First-principles data

* ordered Hf$_{0.5}$Zr$_{0.5}$O$_2$ in Pc, H–Y defect pair (H$_{\mathrm{i}}$–Y$_{\mathrm{Zr}}$), polar orthorhombic phase, Hf and Zr in alternate (001) planes, charge +1, spin 1/2, about C1 symmetry, nucleus: Zr with 7 O at 2.07 to 2.20 Å and 1 H at 2.43 Å, 3.2 Å from the atom with the most spin: r2SCAN on HSE06 geometries (remark: a lower, rearranged state exists) ⁹¹Zr quadrupole coupling constant C$_Q$ 10.8 MHz, net unpaired spin inside the atomic Voronoi polyhedron -0.005 electrons
* baddeleyite (ZrO$_2$), Nb-for-Zr substitution, charge -1, spin 1, about C1 symmetry, nucleus: Zr with 7 O at 2.05 to 2.29 Å, 3.43 Å from the atom with the most spin: PBEsol on HSE06 geometries (remark: not checked against measurements) ⁹¹Zr quadrupole coupling constant C$_Q$ -20.0 MHz
* baddeleyite-type HfO$_2$, Zr–C defect pair (Zr$_{\mathrm{Hf}}$–C$_{\mathrm{O}}$), charge -1, spin 1/2, on the O site with 4 Hf at a mean 2.20 Å, about C1 symmetry, nucleus: Zr with 6 O at 2.06 to 2.30 Å and 1 C at 2.18 Å, part of the defect, 2.18 Å from the atom with the most spin: HSE06 (remark: this charge is never the stable one) ⁹¹Zr quadrupole coupling constant C$_Q$ -24.6 MHz, quadrupolar asymmetry parameter η$_Q$ 0.80, net unpaired spin inside the atomic Voronoi polyhedron 0.029 electrons, N$_s$↑ − N$_s$↓ in the atom's PAW sphere 0.006 electrons, spin-up minus spin-down p occupation in the atom's PAW sphere 0.004 electrons, integrated d spin density inside the atomic PAW sphere 0.013 electrons
* α-Al$_2$O$_3$ in R$\bar{3}$c, Zr–Mg defect pair (Zr$_{\mathrm{Al}}$–Mg$_{\mathrm{Al}}$), charge -1, spin 1/2, about C1 symmetry, nucleus: Zr with 6 O at 1.97 to 2.21 Å, part of the defect and with the most spin: r2SCAN on HSE06 geometries (remark: not checked against measurements) ⁹¹Zr quadrupole coupling constant C$_Q$ -43.6 MHz
* zircon (ZrSiO$_4$), vacancy–Al defect pair (V$_{\mathrm{O}}$–Al$_{\mathrm{Si}}$), charge +2, spin 1/2, about C1 symmetry, nucleus: Zr with 8 O at 2.11 to 2.31 Å, 2.18 Å from the atom with the most spin: r2SCAN on HSE06 geometries ⁹¹Zr quadrupole coupling constant C$_Q$ -21.5 MHz, net unpaired spin inside the atomic Voronoi polyhedron -0.011 electrons
* cubic Y2O3 in Ia-3, Hf on Y's site next to Zr on Y's site, charge +1, spin 1/2, on the Y site with 6 O at a mean 2.28 Å and the Y site with 6 O at a mean 2.28 Å, about C1 symmetry, nucleus: Zr with 6 O at 2.11 to 2.26 Å, part of the defect and with the most spin: r2SCAN on HSE06 geometries (remark: not checked against measurements) ⁹¹Zr quadrupole coupling constant C$_Q$ -27.4 MHz